(0001)-oriented α-Al<sub>2</sub>O<sub>3</sub> with 2.9 HBr/nm² adsorbed on a previously adsorbate-free surface, 1.37 nm² slab cell / r²SCAN+rVV10 / avg. Bader partial charge, added Br on 1 Al -0.81 e / d_Br-Al (avg.), added Br bound to 1 Al 2.258 Å
initially bare β-Si3N4(10-10), after adsorbing 6.8 HCl per nm², 1.32 nm² cell / r²SCAN+rVV10 (remark: a rebuilt layer, which a real surface needn't reach) / avg. Bader partial charge, added Cl on 1 Si -0.78 e / d_Cl-Si (avg.), added Cl bound to 1 Si 2.058 Å
hydroxylated bixbyite Y<sub>2</sub>O<sub>3</sub>(111) slab with 3.1 OH_br per nm² plus 1.0 adsorbed HF per nm², 1.94 nm² slab cell / r²SCAN+rVV10 / avg. Bader partial charge, added F on 3 Y -0.86 e / d_F-Y (avg.), added F bound to 3 Y 2.473 Å
hydroxylated wurtzite ZnO(0001) with 5.6 bridging OH per nm², in which 0.9 OH per nm² have been swapped for Br, 1.08 nm² slab cell / r²SCAN+rVV10 (remark: a rebuilt layer, which a real surface needn't reach; the polar slab has an unscreened field) / avg. Bader partial charge, added Br on 2 Zn -0.66 e / d_Br-Zn (avg.), added Br bound to 2 Zn 2.635 Å
initially bare m-HfO<sub>2</sub>(-111) after adsorption of 3.1 HBr/nm², 1.31 nm² slab cell / r²SCAN+rVV10 (remark: a rebuilt layer, which a real surface needn't reach) / avg. Bader partial charge, added H on 1 O 0.61 e / d_H-O (avg.), added H bound to 1 O 0.972 Å
OH-covered m-ZrO<sub>2</sub>(-111) with 4.5 nm⁻² bridge-bonded OH, after one-for-one Cl-for-OH exchange of 1.5 OH nm⁻², 1.33 nm² slab cell / r²SCAN+rVV10 / avg. Bader partial charge, added Cl on 1 Zr -0.74 e / d_Cl-Zr (avg.), added Cl bound to 1 Zr 2.599 Å
initially bare Al(110), after adsorbing 4.4 S per nm², 0.90 nm² cell / r²SCAN+rVV10 (remark: a rebuilt layer, which a real surface needn't reach) / avg. Bader partial charge, added S on 4 Al -1.66 e / d_S-Al (avg.), added S bound to 4 Al 2.495 Å
initially bare InP(110), after adsorbing 0.7 HBr per nm², 1.47 nm² cell / r²SCAN+rVV10 / avg. Bader partial charge, added H on 1 P -0.48 e / d_H-P (avg.), added H bound to 1 P 1.416 Å
(2×1)-reconstructed Si(100) with one H on every dimer atom after H→I exchange of 1.7 per nm², 1.18 nm² slab cell / r²SCAN+rVV10 / avg. Bader partial charge, added I on 1 Si -0.56 e / d_I-Si (avg.), added I bound to 1 Si 2.478 Å
initially bare Cu(110), after adsorbing 2.8 O per nm², 0.72 nm² cell / r²SCAN+rVV10 (remark: a rebuilt layer, which a real surface needn't reach) / avg. Bader partial charge, added O on 4 Cu -1.12 e / d_O-Cu (avg.), added O bound to 4 Cu 1.904 Å
α-quartz SiO2(0001) with 9.7 geminal silanols per nm², after adsorbing 0.7 HF per nm², 1.44 nm² cell / r²SCAN+rVV10 / avg. Bader partial charge, added F on 1 Si -0.87 e / d_F-Si (avg.), added F bound to 1 Si 1.578 Å
initially bare bixbyite In<sub>2</sub>O<sub>3</sub>(111) surface at an adsorbed HCl coverage of 3.4 nm⁻², 1.78 nm² slab cell / r²SCAN+rVV10 / avg. Bader partial charge, added H on 1 O 0.60 e / d_H-O (avg.), added H bound to 1 O 0.974 Å
anatase TiO<sub>2</sub>(101) with 0.9 HF per nm² adsorbed on the clean surface, 1.16 nm² slab cell / r²SCAN+rVV10 / avg. Bader partial charge, added F on 1 Ti -0.65 e / d_F-Ti (avg.), added F bound to 1 Ti 1.793 Å
initially bare MgO(100) surface at HCl coverage of 8.5 nm⁻², 1.41 nm² slab cell / r²SCAN+rVV10 (remark: a rebuilt layer, which a real surface needn't reach) / avg. Bader partial charge, added H on 1 O 0.58 e / d_H-O (avg.), added H bound to 1 O 0.971 Å
GaN(0001), with OH on three in four of the top Ga atoms and H2O on the rest, after adsorbing 7.6 HF per nm², 1.05 nm² cell / r²SCAN+rVV10 (remark: a rebuilt layer, which a real surface needn't reach; the polar slab has an unscreened field; the starting surface has a lower form) / avg. Bader partial charge, added H on 1 O 0.63 e / d_H-O (avg.), added H bound to 1 O 0.994 Å
initially bare amorphous InGaZnO4, after replacing 0.9 O per nm² by S, 1.16 nm² cell / r²SCAN+rVV10 (remark: one patch of a glass that a learned potential made) / avg. Bader partial charge, added S on 3 Zn -0.86 e / d_S-Zn (avg.), added S bound to 3 Zn 2.251 Å
GaAs(110) + 11.8 Cl/nm² (adsorbed on the bare surface), 1.35 nm² slab cell / r²SCAN+rVV10 (remark: a rebuilt layer, which a real surface needn't reach) / avg. Bader partial charge, added Cl on 1 Ga -0.57 e / d_Cl-Ga (avg.), added Cl bound to 1 Ga 2.139 Å
TiN(100) + 16.8 Br/nm² (adsorbed on the bare surface), 0.71 nm² slab cell / r²SCAN+rVV10 (remark: a rebuilt layer, which a real surface needn't reach; the slab may be too thin) / avg. Bader partial charge, added Br on 2 Ti -0.54 e / d_Br-Ti (avg.), added Br bound to 2 Ti 2.617 Å
Ir(111) surface carrying 15.7 adsorbed sulfur atoms per nm², with no termination before adsorption, 0.76 nm² slab cell / r²SCAN+rVV10 (remark: a rebuilt layer, which a real surface needn't reach) / average net charge from Bader analysis per added S atom coordinated by 4 Ir and located over 0.6 Å lower than at least one of them -0.27 e / mean sulfur–iridium bond length for added sulfur that is 4-fold coordinated by iridium and sits over 0.6 Å below at least one of those atoms 2.319 Å
Si<sub>0.5</sub>Ge<sub>0.5</sub>(100)-(2×1), with one H on each dimer atom, after adsorbing 0.8 HCl per nm², 1.23 nm² slab cell / r²SCAN+rVV10 (remark: a rebuilt layer, which a real surface needn't reach; one random arrangement of the alloy) / avg. Bader partial charge, added Cl on 1 Si -0.79 e / d_Cl-Si (avg.), added Cl bound to 1 Si 2.082 Å
germanium (100) surface, initially bare with p(2×2) buckled dimers, with 4.7 × 10¹⁴ Cl atoms/cm² adsorbed, 1.28 nm² slab cell / r²SCAN+rVV10 / avg. Bader partial charge, added Cl on 1 Ge -0.52 e / d_Cl-Ge (avg.), added Cl bound to 1 Ge 2.159 Å
Ru(0001) surface carrying 1.3 adsorbed hydrogen atoms per nm², with no termination before adsorption, 0.76 nm² slab cell / r²SCAN+rVV10 / mean Bader atomic charge q<sub>B</sub> of added fcc-site H bonded to 3 neighboring Ru -0.29 e / mean H–Ru bond distance for H adsorbed in an fcc hollow and coordinated to 3 Ru 1.899 Å
fluorine-covered rutile SnO<sub>2</sub>(110) carrying 4.7 terminally bound and 4.7 bridge-bonded F per nm², onto which 6.2 HF per nm² have been adsorbed, 1.29 nm² slab cell / r²SCAN+rVV10 (remark: a rebuilt layer, which a real surface needn't reach; sensitive to the slab's thickness) / avg. Bader partial charge, added F on 1 Sn -0.73 e / d_F-Sn (avg.), added F bound to 1 Sn 1.937 Å
NiAl(110) + 13.0 Br/nm² (adsorbed on the bare surface), 0.92 nm² slab cell / r²SCAN+rVV10 (remark: a rebuilt layer, which a real surface needn't reach) / avg. Bader partial charge, added Br on 1 Al -0.76 e / d_Br-Al (avg.), added Br bound to 1 Al 2.256 Å